{"formula": "PbZnI4", "sg": "#156", "xc": "PBE+D3(BJ)", "electron effective mass [m_e]": 0.46}